According to DFT (PBEsol), potassium chloride has a highest Gamma-point phonon wavenumber of the calculated cell of 148.9 cm^-1.